DFT results

[LAK on r2SCAN geometries] amorphous oxide with a metal composition of In:Ga:Zn = 2:1:3, H atom (neighbours Ga at 1.82 Å (which has 4 O), In at 1.88 Å (5 O); nearest O at 2.37 and 2.42 Å; H at 1.58 Å) at an O vacancy holding two H (charge +2; as one H on metal and a hydroxyl; the missing O was bonded to 1 In and 3 Zn; nearest metals Zn at 1.7 Å, Zn at 2.2 Å, Zn at 2.2 Å, In at 2.5 Å and Zn at 3.0 Å) (remark: such values missed their lab check, which had only other elements; a learned potential made the glass): quadrupole coupling C_Q of ²H = 0.068 MHz, field-gradient asymmetry η = 0.26
[PBEsol ΔSCF on r2SCAN+rVV10 geometries] Ru(0001) slab with an ordered (2×2) overlayer of O adatoms in threefold hcp positions (¼ monolayer), B atom (in BH2; bonded to 2 H, and to O and 3 Ru of the surface) of reacted BH3 (split into BH2 (on O and Ru) and H (on Ru)), coverage 0.99 per nm² (remark: its lab check passed, but had no case like this; other products may be lower): core-level B 1s binding energy (from the Fermi level, calibrated to one measured line) = 189.86 eV
[DFT-r2SCAN] amorphous InGaZnO4 (cooled at 3 K/ps), O atom (bonded to 1 In and 2 Ga; 3.23 Å from the defect) at interstitial H (charge +1; as a hydroxyl; nearest metals Ga at 2.5 Å, Zn at 2.7 Å, Zn at 2.7 Å, In at 2.8 Å and Zn at 2.8 Å) (remark: such values missed their lab check; a learned potential made the glass): quadrupole coupling C_Q of ¹⁷O = 4.13 MHz, field-gradient asymmetry η = 0.51
[ωB97M-V//ωB97X-D3(BJ)] dissociative electron ionisation of an isolated Sn(SiH3)4 molecule into Sn(SiH3)3⁺, neutral SiH3 and 2 outgoing electrons (remark: not checked against measurements): thermochemical threshold energy at 0 K = 9.52 eV
[RPBE//rev-vdW-DF2] Rh(CH2CHCH2)3* → Rh(CH2CHCH2)2(CH2CHCH)* + H* on Rh(111) already carrying 5.7 × 10¹⁴ NH/cm², 1.57 nm² cell (remark: the barrier may be too low, as DFT didn't follow the whole path; DFT didn't follow the whole path; it binds differently on the clean surface): energy of the transition state less that on the clean surface, both relative to the gas = 1.33 eV
[transition-state theory on HSE06-D3(BJ)//r2SCAN+rVV10] methylated a-SiO2 (SiOCH model) with 2.8 Si-CH3 and 1.4 OH per nm², RuO4 adsorbed on a full inhibitor layer of bis(dimethylamino)dimethylsilane (bound by SiMe2(NMe2)2 + H* → SiC4H12N* + C2H7N; 0.7 per nm²), 1.45 nm² cell (remark: not checked against measurements; one patch of a glass that a learned potential made; the slab may have a lower form; with estimated vibrations): Arrhenius activation energy of molecular desorption (250 °C) = 0.37 eV, log10 of the rate constant of molecular desorption in s⁻¹ (150 °C) = 11.0, log10 of the rate constant of molecular desorption in s⁻¹ (250 °C) = 11.8, log10 of the rate constant of molecular desorption in s⁻¹ (350 °C) = 12.4
[PBE0-D3(BJ)] gaseous Si(OMe)3(Me-amd), Me-amd: N,N'-dimethylacetamidinato: shortest Si-O distance (centre to ligand) = 1.621 Å, longest Si-O distance (centre to ligand) = 1.638 Å, shortest Si-N distance (centre to ligand) = 1.750 Å, longest Si-N distance (centre to ligand) = 2.677 Å, intrinsic atomic orbital charge on the central Si = 1.74 e, Bader charge on the central Si = 3.24 e
[optB88-vdW//r2SCAN+rVV10] clean W(110) surface, reaction Mo(CO)6 → Mo(CO)5* + CO* at a full inhibitor layer of pyridine (bound by pyridine → C5H4N* + ½ H2; 4.7 per nm²), less one molecule per cell,, 1.48 nm² cell (remark: not checked against measurements; other bonds change too; the inhibitors move aside, over an unknown barrier): reaction energy (from the separated reactants to the adsorbed products) = -2.00 eV
[DFT-r2SCAN] titanium (P6_3/mmc), glide on (0001) with slip vector 1/3[1-100], under 3% tensile strain along the plane's normal, counting the work against that constant stress (remark: not checked against measurements; a lower, probably false magnetic state was set aside; this method probably overstates the magnetism; the true top may lie between two points): unstable stacking fault energy (relaxed only along the normal) = 441 mJ/m², fraction of the slip at the energy's maximum (relaxed only along the normal) = 0.65, fault energy after the whole slip (relaxed only along the normal) = 295 mJ/m²
[r2SCAN+rVV10] slab model of the monoclinic Hf0.5Zr0.5O2 (001) surface (P21/c, free-standing, 8 cation layers), Hf and Zr in alternate planes, with 2 H2O taken up on each face per 27 Å² cell (remark: not checked against measurements; sensitive to the arrangement of H): spacing between cation layers 1 and 2 (counted from the face with the higher vacuum level) = 2.628 Å, spacing between cation layers 2 and 3 (counted from the face with the higher vacuum level) = 2.603 Å, spacing between cation layers 3 and 4 (counted from the face with the higher vacuum level) = 2.603 Å, spacing between cation layers 4 and 5 (counted from the face with the higher vacuum level) = 2.600 Å, spacing between cation layers 5 and 6 (counted from the face with the higher vacuum level) = 2.602 Å, spacing between cation layers 6 and 7 (counted from the face with the higher vacuum level) = 2.602 Å
[DFT-r2SCAN] 4H-silicon carbide (P6_3mc), Mg substituting for Si (Mg(Si)), on the quasi-cubic site of Si, net spin 2 μB at charge 0 and 1 μB at charge -1 (remark: such values missed their lab check): relaxation energy (charge 0, from the geometry of charge -1) = 0.20 eV, Huang Rhys factor (charge 0, from the geometry of charge -1) = 2.9, effective phonon energy (charge 0, along the 0/-1 configuration coordinate) = 49 meV, relaxation energy (charge -1, from the geometry of charge 0) = 0.21 eV, Huang Rhys factor (charge -1, from the geometry of charge 0) = 2.9, effective phonon energy (charge -1, along the 0/-1 configuration coordinate) = 59 meV
[r2SCAN+rVV10] Zn2SiO4 in the amorphous state, reaction Si-O + H2O → Si-OH + H-O of one molecule with one Si-O bond, at one 1.6 Å bond picked for a low transition state, with the attacked Si bonded to 4 O, and the leaving O to 1 Si and 1 Zn at an angle of 109° to the bond, at the transition state (remark: a learned potential made the glass; other bonds change too; the highest of 2 saddles): imaginary wavenumber with the rest of the glass held still = 77 cm-1, distance from the attacked Si to the leaving O = 1.68 Å, distance from the attacked Si to the molecule's O = 2.77 Å, distance from the molecule's O to the transferred H = 1.85 Å, distance from the leaving O to the transferred H = 0.98 Å
[PBEsol ΔSCF on r2SCAN+rVV10 geometries] pristine TiN(100), F atom (bonded to Ti of the surface) of adsorbed atomic F, coverage 0.86 per nm² (remark: its lab check passed, but had no case like this): core-level F 1s binding energy (from the Fermi level, calibrated to one measured line) = 683.97 eV
[DFT-r2SCAN] P-doped Σ13 (510)[001] symmetric tilt grain boundary in bcc Mo, one solute atom per 0.76 nm² (remark: only its sign was checked against measurements): Rice-Wang change in the work of separation per solute atom (negative if embrittling) (solute at its most stable site on either fracture surface) = -0.98 eV, change in the work of separation per area (solute at its most stable site on either fracture surface) = -0.21 J/m²
[RPBE on rescaled r2SCAN geometries] Ru2Si (Pnma), free-standing 0.99 nm thick (001) film, 16 atomic layers, both faces Si-terminated and cut 0.24 Å above the next Ru layer, 300 K, current along [010] (remark: not checked against measurements): ballistic conductance per width (Fermi level shifted by -0.2 eV) = 9.56 G₀/nm, ballistic conductance per width (Fermi level shifted by -0.1 eV) = 9.92 G₀/nm, ballistic conductance per width (Fermi level shifted by +0.1 eV) = 8.37 G₀/nm, ballistic conductance per width (Fermi level shifted by +0.2 eV) = 9.32 G₀/nm
[PBEsol on r2SCAN+rVV10 geometries] Ti-site co-substituted SrTiO3 perovskite (1 Al + 1 Ta, 8-f.u. cell), lowest arrangement found, stress-free, space group Pm, pseudocubic axes a ≤ b ≤ c (remark: not checked against measurements): mean Born effective charge of Ta along a = 7.95 e, mean Born effective charge of Ta along b = 7.96 e, mean Born effective charge of Ta along c = 6.17 e, mean Born effective charge of Al along a = 4.09 e, mean Born effective charge of Al along b = 4.09 e, mean Born effective charge of Al along c = 3.88 e